crystal; case; method; remark; reaction energy (final less initial state) [eV]
regular network Si-O bond near the interface of a-SiO2 with an a-Y2O3 overlayer; 0.7 Å into the amorphous SiO2 from interface 1, total charge 0, reaction: among the atoms of Si-O + a free H atom, a step that breaks Y-O, Y-O and Si-O and forms Y-O, Y-O, Y-O and O-H; hybrid DFT (HSE06); "one path at one site in one model; an end point may not be fully relaxed; may include a change elsewhere in the stack; not checked against measurements"; -0.66
an As dangling bond (backed by two Ga and one In) near the interface of Al2O3 on In0.5Ga0.5As(110); 1.1 Å into the In0.5Ga0.5As from interface 2, the lower (110) face of In0.5Ga0.5As against Al2O3, total charge 0, reaction: As-H + H2O → As-OH + H2; r2SCAN+rVV10; "one path at one site in one model; an end point may not be fully relaxed; the path dips below its start; not checked against measurements"; 0.86
SiO2 on Si0.5Ge0.5(001) strained to Si; Si dangling bond (backed by two Si and one Ge, a centre of the Pb family) near the interface, 0.9 Å into the Si0.5Ge0.5 from interface 1, total charge 0, reaction: Si-H → bare Si + H in a nearby bond; hybrid DFT (HSE06); "one path at one site in one model; the products have a lower arrangement; this method missed its lab check"; 1.95
Si₂Ge≡Si• centre near the HfO2/SiO2/Si0.75Ge0.25(001) interface, Si0.75Ge0.25 pseudomorphically strained to Si; 0.4 Å into the Si0.75Ge0.25 from interface 1, the upper (001) face of Si0.75Ge0.25 against SiO2, total charge 0, reaction: Si-H + H′2 → Si-H′ + HH′; RPBE; "one path at one site in one model; the same calculation in HSE06 missed its lab check"; 0.34
regular bond between Hf and O near the interface of monoclinic HfO2(001) on non-crystalline SiO2; 0.1 Å into the monoclinic HfO2 from interface 2, total charge 0, reaction: among the atoms of Hf-O + H2, a step that breaks Si-O and H-H and forms Si-H, Si-O and O-H; hybrid DFT (HSE06); "one path at one site in one model; not checked against measurements"; 1.28
C dangling bond back-bonded to three Si atoms near the interface of SiO2 on the polar (0001) and (000-1) faces of 4H-SiC; 0.8 Å into the 4H-SiC from interface 2, the C face, (000-1), of 4H-SiC against SiO2, total charge 0, reaction: C-H + HCl → C-Cl + H2; RPBE; "one path at one site in one model; an end point may not be fully relaxed; the reactants have a lower arrangement; the products have a lower arrangement; not checked against measurements"; 4.29
regular network Si-O bond near the interface of a-SiO2 with an a-Al2O3 overlayer; 0.4 Å into the amorphous Al2O3 from interface 1, total charge 0, reaction: among the atoms of Si-O + a free H atom, a step that breaks Al-O, Al-O and Al-O and forms Al-O and O-H; LC-ωPBE; "one path at one site in one model; not checked against measurements"; 1.14
near-interface trivalent silicon (two Si back bonds, one O back bond), Al2O3 on Si(001); 0.6 Å into the Si from interface 2, the lower (001) face of Si against Al2O3, total charge 0, reaction: Si• + HCl → Si-Cl + H; RPBE; "one path at one site in one model; the released atom ends up bonded, not free; an end point may not be fully relaxed; the path dips below its start; the path dips below its end; not checked against measurements"; -0.90
an O vacancy near the interface of amorphous HfO2 on monolayer MoS2; 3.1 Å into the amorphous HfO2 from interface 1, total charge +2, reaction: among the atoms of H in the O vacancy + H on a nearby anion, a step that breaks O-H and forms Hf-H, O-H and O-H; r2SCAN+rVV10; "one path at one site in one model; not checked against measurements"; 0.34
Ga DB backed by three N atoms near the interface of SiO2 with the polar faces of Al0.25Ga0.75N; 0.6 Å into the Al0.25Ga0.75N from interface 1, the metal face, (0001), of Al0.25Ga0.75N against SiO2, total charge 0, reaction: among the atoms of Ga• + H2O, a step that breaks Ga-O and O-H and forms Al-O, Ga-H, Ga-O and Ga-O; r2SCAN+rVV10; "one path at one site in one model; may include a change elsewhere in the stack; the reactants have a lower arrangement; the products have a lower arrangement; not checked against measurements"; 1.52
a Ge dangling bond (backed by two Ge and one O) near the interface of GeO2 on Ge(001); 0.9 Å into the Ge from interface 1, total charge 0, reaction: among the atoms of Ge-Cl + H2O, a step that breaks Ge-Cl and O-H and forms Ge-O, Ge-Cl, Ge-O and O-H; r2SCAN+rVV10; "one path at one site in one model; may include a change elsewhere in the stack; not checked against measurements"; -0.19
regular Si–N bond in the interfacial region of Si3N4 on Si(001); 0.5 Å into the Si from interface 1, total charge 0, reaction: among the atoms of Si-N + HF, a step that breaks F-H and forms Si-F and N-H; HISS; "one path at one site in one model; not checked against measurements"; -0.15
Ge dangling bond back-bonded to three Ge atoms near the SiO2/Ge(001) interface; 1.1 Å into the Ge from interface 2, total charge 0, reaction: Ge• + HF → Ge-F + H; r2SCAN+rVV10; "one path at one site in one model; not checked against measurements"; 1.81